Calculated properties

N on O's site with added H near the interface of amorphous SiO2 on amorphous InGaZnO4, 1.3 Å into the amorphous InGaZnO4 from interface 1 / hybrid DFT (HSE06) (remark: one site in one model; a metastable level; the glass itself may hold the carrier; the passivant doesn't stay bonded at the defect; includes a wider rearrangement of the stack; an unsure charge correction; this method missed its lab check) / transition level above valence band of amorphous InGaZnO4 (+6/+5) 2.51 eV